First-principles data

When As_S (site 5 of 8) in V₃MoS₈ (space group P1) (1 in 16) is calculated with HSE06+D3(BJ), the total spin magnetic moment of the cell is 6.577 μB and the maximum site-projected spin moment is 1.212 μB.
When LiVTiSe4 (space group Cm) is calculated with MACE-MPA-0 (machine-learned potential) (remark: without LO-TO splitting), the highest Γ-point phonon frequency is 295 cm-1.
We ran HSE06 on a (101̄0)-oriented surface of hexagonal ZrO (16.7 Å film) (remark: doubtful: it includes the strain energy of another functional's geometry) and found that its specific surface energy is 2.53 J/m^2.
When a (100)-oriented surface of stannite HgCu₂GeTe₄ (space group I4̄2m) (15.3 Å film) is calculated with r2SCAN+rVV10, the specific surface energy is 0.63 J/m^2.
We ran GGA-PBEsol on neutral As_Au in AuCaAs (space group P6₃mc) (24-atom cell, from the pure elements) and found that its formation energy is 1.43 eV.
When TiTe₄ (space group P4/mcc) is calculated with r2SCAN+SOC (remark: doubtful: it includes the strain energy of another functional's geometry), the ΔEf is -0.46 eV atom⁻¹.
When neutral Va_Ir in Ir₂Mo₅Ti (space group P4̄m2) (32-atom cell, from the pure elements) is calculated with SCAN+rVV10 (remark: doubtful: it includes the strain energy of another functional's geometry), the formation energy is 4.67 eV.
When AuAsTe₄ (space group C2/m) is calculated with HSE06, the theoretical VBM–CBM gap is 0.00 eV.
When neutral Pb_Sn in a sheet of SnPbSe₂ (36-atom cell) is calculated with vdW-DF3-opt2 (remark: doubtful), the IP is 5.94 eV.
We ran r2SCAN+SOC on Cd substituting for Ir in L12 TiIr3 (space group Pm-3m) (1 in 24) and found that its DOS near EF (about ±0.4 eV) is 0.655 states/eV per atom.
We ran BLYP on AlTi₄N₃ (space group P6₃/mmc) and found that its theoretical occupied-unoccupied gap is 0.000 eV.
We ran HISS on a (101̄0)-oriented surface of In₂Hf₄BN (space group P3̄m1) (11.5 Å film) (remark: doubtful: it includes the strain energy of another functional's geometry) and found that its specific surface energy is 2.47 J/m^2.
We ran HSE06 on a (110)-oriented surface of GaTi₃O (space group Cmcm) (11.8 Å film) and found that its work function φ is 3.49 eV.
We ran LAK on neutral Se_Pt (site 1 of 3) in PtSe (space group P4₂/m) (32-atom cell, Se-rich) (remark: doubtful: it includes the strain energy of another functional's geometry) and found that its formation energy is 1.22 eV.
We ran SG4 on AuGa5Te8 (space group P-42m) and found that its compression modulus is 35 GPa.
When FeMnTi₂ (space group Fm3̄m) is calculated with PBEsol+DMFT, the theoretical VBM–CBM gap is 0.00 eV.